DFT results

According to vdW-DF3-opt2, AsBrSe (P3m1, No. 156) has a volume of 25.6 Å³ per atom.

According to B3LYP, BrI5Zr2 (Amm2, No. 38) has a theoretical band gap of 0.97 eV.

According to SevenNet-0 (machine-learned potential), Ag2MgSe4Te (Imma, No. 74) has a lowest optical phonon at the zone centre (negative if imaginary) of -70.06 cm⁻¹.

According to WC, Mo3Ta4 (C2/m, No. 12) (+1% equibiaxial strain in (001)) has a theoretical band gap of 0.00 eV.